Computed values

Al$_{3}$AsSb$_{2}$ [P3m1, No. 156]
functional: PET-OMat-S (machine-learned potential)
c$_{44}$: 27.27 GPa
highest Γ-point phonon frequency of the simulation cell: 347.3 1/cm

Al$_{4}$PAs$_{2}$Sb [Amm2, No. 38]
functional: r2SCAN meta-GGA
enthalpy of formation: -0.52 eV/atom

HgMgSeTe [Pmm2]
functional: DFT (PBE)
reciprocal of the direction-averaged inverse hole effective mass: 0.134 m₀

AlBN$_{2}$ [P3m1, No. 156]
functional: DFT (PBEsol)
cell volume per atom: 8.2 Å³/atom